Task: estimate the r²SCAN+rVV10 result for the (0001) face of Mg9(CN2)7(OH)2F2 [P-3m1, No. 164].
Answer: semilocal ionization energy 2.57 eV and E_vac − E_CBM (semilocal DFT) 2.04 eV

Q: What does r²SCAN+rVV10 give for the (112) face of Ge2Se3S [I41/acd, No. 142]?
A: The semilocal ionization energy is 5.98 eV and the E_vac − E_CBM (semilocal DFT) is 4.35 eV.

Task: estimate the r²SCAN+rVV10 result for the (101) surface of TlTcO4 [I41/a].
Answer: semilocal ionization energy 6.19 eV and E_vac − E_CBM (semilocal DFT) 3.99 eV

Task: estimate the r²SCAN+rVV10 result for the (001) surface of Cu(BF4)F2 [C2/m].
Answer: semilocal ionization energy 10.93 eV and E_vac − E_CBM (semilocal DFT) 9.69 eV

Q: What does r²SCAN+rVV10 give for the (20-1) face of BiZn6IO8F8 [P2/m, No. 10]?
A: The semilocal ionization energy is 8.29 eV and the E_vac − E_CBM (semilocal DFT) is 6.96 eV.

Task: estimate the r²SCAN+rVV10 result for the (001) surface of HfRe2N6 [C2/m].
Answer: semilocal ionization energy 6.43 eV and E_vac − E_CBM (semilocal DFT) 5.68 eV

Task: estimate the r²SCAN+rVV10 result for the (101) face of AgPb3F8 [P4/mbm, No. 127] (remark: edges about 0.3 eV deeper on a face of like energy).
Answer: semilocal ionization energy 6.44 eV and E_vac − E_CBM (semilocal DFT) 5.21 eV

Task: estimate the r²SCAN+rVV10 result for the (0001) face of LiTlBaMgMoO4(PO4)2 [P-3, No. 147].
Answer: semilocal ionization energy 9.42 eV and E_vac − E_CBM (semilocal DFT) 6.19 eV

Q: What does r²SCAN+rVV10 give for the (110) surface of YSc3C3 [P213]?
A: The semilocal ionization energy is 3.45 eV and the E_vac − E_CBM (semilocal DFT) is 2.71 eV.

Q: What does r²SCAN+rVV10 give for the (100) face of magnesium carbonate (MgCO3) [Pnma, No. 62] (remark: about 0.6 eV less on a face of like energy)?
A: The semilocal ionization energy is 7.47 eV and the E_vac − E_CBM (semilocal DFT) is 2.10 eV.

Task: estimate the r²SCAN+rVV10 result for the (110) face of ZnTeO4 [Pbcn, No. 60].
Answer: semilocal ionization energy 7.45 eV and E_vac − E_CBM (semilocal DFT) 6.16 eV

Task: estimate the r²SCAN+rVV10 result for the (0001) face of NaNbMo2S6 [P-3, No. 147] (against: TiO2).
Answer: semilocal ionization energy 5.64 eV and E_vac − E_CBM (semilocal DFT) 4.94 eV

Task: estimate the r²SCAN+rVV10 result for the (11-20) face of Fr3SbTe3 [R3m, No. 160] (atoms: as cut).
Answer: semilocal ionization energy 3.68 eV and E_vac − E_CBM (semilocal DFT) 2.20 eV

Task: estimate the r²SCAN+rVV10 result for the (0001) surface of RbLa2PS2 [P-3m1] (remark: about 2.6 eV more on a face of like energy).
Answer: semilocal ionization energy 1.64 eV and E_vac − E_CBM (semilocal DFT) 0.21 eV

Q: What does r²SCAN+rVV10 give for the (010) face of Ra2CdO3 [Imm2, No. 44] (atoms: as cut)?
A: The semilocal ionization energy is 3.11 eV and the E_vac − E_CBM (semilocal DFT) is 2.00 eV.

Q: What does r²SCAN+rVV10 give for the (101) face of CsCaYTe3 [P21/m, No. 11]?
A: The semilocal ionization energy is 4.49 eV and the E_vac − E_CBM (semilocal DFT) is 2.89 eV.

Task: estimate the r²SCAN+rVV10 result for the (110) face of FeZrTe [F-43m, No. 216].
Answer: semilocal ionization energy 3.69 eV and E_vac − E_CBM (semilocal DFT) 2.33 eV

Q: What does r²SCAN give for the (11-20) face of CsLaTh2O6 [P-3m1, No. 164]?
A: The semilocal ionization energy is 4.22 eV and the E_vac − E_CBM (semilocal DFT) is 1.01 eV.

Q: What does r²SCAN+rVV10 give for the (001) face of Ti13W2O32 [C2, No. 5]?
A: The semilocal ionization energy is 8.92 eV and the E_vac − E_CBM (semilocal DFT) is 7.44 eV.

Q: What does r²SCAN+rVV10 give for the (010) surface of Li3TlGa2O6 [Pmc21]?
A: The semilocal ionization energy is 6.27 eV and the E_vac − E_CBM (semilocal DFT) is 4.94 eV.

Task: estimate the r²SCAN result for the (110) face of Cs3LuH6 [P-1, No. 2] (remark: about 1.1 eV more on a face of like energy).
Answer: semilocal ionization energy 3.67 eV and E_vac − E_CBM (semilocal DFT) 0.44 eV

Task: estimate the r²SCAN+rVV10 result for the (01-12) face of alpha-quartz-type gallium orthoarsenate.
Answer: semilocal ionization energy 9.10 eV and E_vac − E_CBM (semilocal DFT) 5.00 eV

Q: What does r²SCAN+rVV10 give for the (10-13) face of RbBiSe2 [P63/mmc, No. 194] (remark: about 0.7 eV more on a face of like energy)?
A: The semilocal ionization energy is 4.55 eV and the E_vac − E_CBM (semilocal DFT) is 3.16 eV.

Task: estimate the r²SCAN+rVV10 result for the (001) face of RbK2NaMg6Sn2O12 [C2/m, No. 12].
Answer: semilocal ionization energy 1.31 eV and E_vac − E_CBM (semilocal DFT) -2.75 eV